DFT results

AM05 run on SrZnO2 [P4/mmm, No. 123] finished: density of states within about 0.2 eV of the Fermi level = 0.081 states/eV per atom
PBEsol+SOC run on Sc3TiIn4 [I4/mmm, No. 139] finished: density of states within about 0.2 eV of the Fermi level = 0.851 states/eV per atom, largest spin moment on one atom = 0.955 μB, largest orbital moment on one atom, in size = 0.022 μB